Measurements on unstrained BaTiO3 (cubic, Pm-3m) find a density of 6.02 g/cm³.
Task: estimate the PBEsol result for cubic BaTiO3 [Pm-3m] (-4.5% biaxial strain in the (001) plane).
Answer: ρ_calc 6.507 g/cm³, mean NN distance 2.089 Å, shortest Ba nearest-neighbour distance 2.687 Å, largest Ba–ligand distance in the first coordination shell 2.803 Å and strain along the (001) plane normal 3.613 %